Calculated properties

zircon-type ZrSiO4, point defect V_Zr, spin state with total moment 1 μB for defect charge -1 and 0 μB for defect charge -2 by HISS (remark: one charge is never the lowest (negative U)) → offset ΔQ of the potential energy curve minima for charge states -1 and -2 2.22 amu^½ Å, max. atomic displacement, -1/-2 0.19 Å
amorphous SiO2 with 4.1 Si-CH3 per nm², one impact of a neutral 25 eV Xe atom, incident along the normal, aimed at a point 0.1 Å from the highest Si atom, on a line that passes 1.28 Å from H 1.7 Å above the top and 1.40 Å from C 0.8 Å above the top, slab at 0 K, at the moment of the greatest force on the projectile by DFT-r2SCAN (remark: not checked against measurements; one trajectory, not a mean; a learned potential made the glass) → potential energy change ΔE_pot from the resting slab and far-off projectile 10.35 eV
zircon-type hafnium silicate, point defect Ti_Hf, charge -2, spin 1, about Cs symmetry, nucleus: Si with 4 O at 1.60 to 1.64 Å, 3.66 Å from the atom with the most spin, mean of 2 alike by DD-PBE0 on HSE06 geometries (remark: the isotropic part lacks core polarization) → ²⁹Si isotropic hyperfine coupling constant -1.86 MHz, anisotropic ²⁹Si hyperfine constant b (A∥ = a + 2b) 0.27 MHz
bridged organosilica glass (SiCOH) with 25% CH2 and 75% O bridges (simulated as Si32C16O48H32), one HF molecule, at one cell's bottleneck, in a ring of 11 Si, 5 C and 6 O atoms, centred 1.52 Å from the nearest atom of the undisturbed glass, closest contact F to H 2.17 Å, at the transition state by r²SCAN+rVV10 (remark: the glass is a bond-switching model) → highest harmonic frequency from the guest-only partial Hessian 3910 1/cm, rigid-host harmonic frequency ω of guest mode 2 (in descending order of frequency) 500 1/cm, 3rd highest guest harmonic frequency in the frozen-host approximation 180 1/cm, ω_harm of the guest (4th highest mode, fixed host) 110 1/cm, ω_harm of the guest (5th highest mode, fixed host) 70 1/cm
amorphous In-Ga oxide (In:Ga = 2:1), O atom (bonded to 3 In and 1 Ga; 2.97 Å from the defect) at interstitial H (charge +1; as a hydroxyl; nearest metals In at 2.5 Å, In at 2.6 Å, In at 2.7 Å, In at 2.7 Å and Ga at 3.2 Å) by LAK on r²SCAN geometries (remark: such values missed their lab check; a learned potential made the glass) → ¹⁷O QCC (C_Q) 2.64 MHz
gallium nitride, (Li_Ga + Zn_Ga) complex, spin state with total moment 2 μB for defect charge -1 and 1 μB for defect charge -2 by DD-r²SCAN (remark: the pair isn't bound at some charges; from an extrapolated curve; such values missed their lab check) → Franck–Condon relaxation energy in charge state -1 after a vertical transition from charge state -2 0.64 eV, Huang-Rhys parameter for charge state -1, from the relaxed geometry of charge state -2 15
Si(001)-(2×1):H, reaction Ga(CH3)3(g) + H* → Ga(CH3)2* + CH4(g) (exchange with a surface group; the two bonds swap partners) at a surface Ge atom next to Ge, 2.36 nm² supercell by r²SCAN+rVV10 (remark: its k-points omit Γ, so the gap may be too wide) → slab HOMO energy vs. vacuum before reaction -5.38 eV, slab LUMO energy relative to vacuum before the reaction step -3.39 eV, position of the slab's highest filled level on the vacuum scale following the reaction and release of any volatile product -5.20 eV
ferroelectric orthorhombic hafnium oxide, (Si_Hf + H_i) complex, charge 0, spin 1/2, about C1 symmetry, nucleus: O with 1 Si at 1.64 Å and 2 Hf at 2.19 to 2.21 Å, 1.64 Å from the atom with the most spin by r²SCAN on HSE06 geometries (remark: this charge is never the stable one; the electron may be partly the host's own; the sign means little, as η is near 1) → nuclear quadrupole coupling constant of ¹⁷O -2.83 MHz
substitutional F on the O site in amorphous In-Zn-O (In:Zn = 1:2), site: O, original coordination: 2 Zn (1.96, 2.03 Å) + 2 In (2.06, 2.46 Å), Fermi level: CBM, reference states: ½F2 and ½O2 by HISS (remark: a learned potential made the glass; not checked against measurements; one site in one model) → formation energy of the defect in the +1 charge state -1.63 eV
amorphous Ga-Zn-O with Ga:Zn = 5:1, Ga atom (with a share of the trapped electrons; neighbours O at 1.85, 1.94, 2.01 and 2.19 Å; nearest metal Ga at 2.49 Å; 1.51 Å from the defect) at an O vacancy (charge 0; the missing O was bonded to 3 Ga; nearest metals Ga at 1.5 Å, Ga at 1.5 Å, Ga at 2.0 Å, Ga at 3.2 Å and Zn at 3.3 Å) by r²SCAN ΔSCF (remark: not checked against measurements; a learned potential made the glass) → ΔBE(Ga 2p) relative to the Ga mean in the defect-free film -0.70 eV
O-vacancy defect near the interface of an amorphous La2O3 film on amorphous SiO2, 1.8 Å into the amorphous La2O3 from interface 1, total charge 0, reaction: the O vacancy + H2 → 2 H on its cations by DFT-r2SCAN (remark: one path at one site in one model; the top is that of the reactants' approach, before the bond breaks; a lower spin state wasn't relaxed; not checked against measurements) → ΔE_TS vs. neutral site + H2(g) 0.24 eV
W [Im-3m], Bi migration by the vacancy mechanism, on W's site, paired with a vacancy of W by PBEsol on r²SCAN geometries (remark: the same calculation in r2SCAN missed its lab check on differences between solutes) → Q with thermal equilibrium vacancies 4.59 eV, Q at fixed vacancy concentration 1.18 eV
metal-insulator-metal stack (amorphous HfO2, TiN(001) electrodes), O atom (bonded to 2 Hf at 1.90 to 1.97 Å with an angle of 132°; 2.3 Å from the defect's centre; 2.3 Å into the amorphous HfO2 from the electrode's outer plane) at a Ti vacancy (in the electrode's outer plane) in a stack by PBEsol ΔSCF on r²SCAN geometries (remark: atoms' shifts narrowly missed their lab check; one small model of the interface; the stack has a lower, rebuilt form) → ΔE_B(O 1s) relative to the same atom in the defect-free system -0.63 eV, initial-state contribution to the O 1s core-level shift relative to the same atom without the defect -0.81 eV, core-hole screening contribution to the O 1s shift with respect to the same atom in the absence of the defect 0.18 eV
surface step Al(N(CH3)2)(EtCp)* → Al(N(CH3)2)* + EtCp* on the Al/Ir-terminated IrAl(110) surface by harmonic transition-state theory on r²SCAN+rVV10//rev-vdW-DF2 (remark: the same calculation in rev-vdW-DF2 missed its lab check on barriers; an adsorbate's ring lies on the surface, and has nearly left its metal) → log₁₀ of the forward rate constant k_f (s⁻¹) at 200 °C 8.3, log₁₀ of the forward rate constant k_f (s⁻¹) at 300 °C 9.2, log₁₀ of the forward rate constant k_f (s⁻¹) at 400 °C 9.9
hydroxylated (-111) surface of monoclinic ZrO2 with 4.5 bridging OH groups per nm², surface Zr atom (bonded to 6 O, and to N of the adsorbate; 1.5 Å below the adsorbate-free surface's top heavy atom; one of 2 alike) beside the adsorbed product of the step O-H* + Ti(NMe2)4 → O-Ti(NMe2)3* + HNMe2, surface coverage 0.75 nm⁻² by r²SCAN ΔSCF on r²SCAN+rVV10 geometries (remark: its lab check passed, but had no case like this; its calibration, in a metal, may not carry over; the product may have lower forms; less sure for a transition metal in a compound) → Zr 3d5/2 core ionization energy (relative to the vacuum level of the surface with no adsorbate, calibrated using one experimental peak) 185.99 eV
reaction MoCp2* → Mo(cyclo[CCHCHCHCH])(Cp)* + H* on Mo(111) by optB88-vdW//rev-vdW-DF2 (remark: this method puts whole depositions too far uphill; an adsorbate's ring lies on the surface, and has nearly left its metal) → ΔE_rxn (species adsorbed separately) -0.37 eV